Crystal; Space group; Functional; Result
NaKO; P4/nmm, tetragonal; the Bethe-Salpeter equation (on r2SCAN's bands); "BSE-calculated electron–hole binding energy of the lowest-lying spin-singlet exciton 0.646 eV; E(first bright exciton) − E(S_1) 0.000 meV; first bright exciton's total oscillator strength 2.44 per nm³; exciton singlet–triplet splitting 110.4 meV"
Li5NBr2; Immm, orthorhombic; the Bethe-Salpeter equation (on r2SCAN's bands); BSE-calculated electron–hole binding energy of the lowest-lying spin-singlet exciton 0.552 eV